CuLaBaTeS₂ in Cmcm, valence-band holes
functional: HSE06 with spin–orbit coupling
Seebeck coefficient S at T = 600 K and doping concentration 1e+18 cm⁻³: 592 μV/K
Seebeck coefficient S at T = 600 K and doping concentration 1e+19 cm⁻³: 394 μV/K
Seebeck coefficient S at T = 600 K and doping concentration 1e+20 cm⁻³: 202 μV/K
Seebeck coefficient S at T = 600 K and doping concentration 1e+21 cm⁻³: 50 μV/K

Mg2Pt3O8 in C2/m
functional: DFT-r2SCAN
isochoric specific heat capacity (298 K): 0.307 J g⁻¹ K⁻¹

HfZrO4 in P-1
functional: DFT-r2SCAN
maximum polar LO phonon wavenumber: 805 cm⁻¹

ZnCdO₂ in Pna2₁, valence-band holes
functional: r2SCAN with spin–orbit coupling
remark: The undoped crystal's own electrons and holes change the coefficient by 10 μV/K or more up to 10¹⁹ per cm³ at 600 K and up to 10²⁰ at 900 K, and the second set's often at heavier doping and lower temperature too. Those values, of which some even have their sign reversed, hang on the gap, and on giving electrons and holes the same relaxation time. r2SCAN usually makes a gap too narrow. HSE06 gives these bands a gap of 1.59 eV
Seebeck coefficient S at T = 600 K and doping concentration 1e+18 cm⁻³: 20 μV/K
Seebeck coefficient S at T = 600 K and doping concentration 1e+19 cm⁻³: 515 μV/K
Seebeck coefficient S at T = 600 K and doping concentration 1e+20 cm⁻³: 340 μV/K
Seebeck coefficient S at T = 600 K and doping concentration 1e+21 cm⁻³: 164 μV/K

Ca₃BCNCl₂ in Pnma, temperature: 300 K
functional: DFT-r2SCAN
Λ_median of heat-carrying phonons: 11 nm
v_median of heat-carrying phonons: 2.6 km s⁻¹
τ_median of heat-conducting phonons: 4.3 ps

Ca2Sb2O7 in Imma, at 300 K
functional: DFT-r2SCAN
lattice thermal conductivity: 2.9 W/mK
isotopically pure lattice thermal conductivity: 2.9 W/mK
lattice thermal conductivity at a grain size of 100 nm: 2.4 W/mK
thermal diffusivity due to phonons: 1.2 mm²/s
ρc_v: 2.48 MJ/(m³ K)
heat-capacity-weighted anharmonic phonon linewidth as a percentage of frequency: 4.7

Tb2Au2In in P4/mbm
functional: DFT-r2SCAN
ωp: 3.8 eV
r.m.s. band velocity at the Fermi level: 0.44 ×10⁶ m/s
total density of states at EF (spin up + spin down): 0.69 per eV per atom
electron-phonon interaction constant λel-ph: 0.59
electron–phonon transport coupling constant λtr: 0.73
median phonon energy weighted by α_tr²F(ω)/ω: 6.9 meV

NbO2 in C2/m, electrons
functional: HSE06 with spin–orbit coupling
Seebeck coefficient S at T = 900 K and doping concentration 1e+18 cm⁻³: -133 μV/K
Seebeck coefficient S at T = 900 K and doping concentration 1e+19 cm⁻³: -143 μV/K
Seebeck coefficient S at T = 900 K and doping concentration 1e+20 cm⁻³: -204 μV/K
Seebeck coefficient S at T = 900 K and doping concentration 1e+21 cm⁻³: -122 μV/K